{"compound": "USnCl6", "space_group": "#163", "method": "r²SCAN+U", "mean electron effective mass [m_e]": 11.00}
{"compound": "Ca2HgAs2", "space_group": "#36", "method": "r²SCAN+rVV10", "formation energy [eV/atom]": -1.0}
{"compound": "Y2AlSi2", "space_group": "#71", "method": "r2SCAN", "mean Bader charge (Y) [e]": 1.52, "mean Bader charge (Al) [e]": 0.68, "mean Bader charge (Si) [e]": -1.87}
{"compound": "NaZn2GaO4", "space_group": "I-42m", "method": "r2SCAN", "electron mass (in the ab plane) [m_e]": 0.29, "electron mass (along c) [m_e]": 0.27}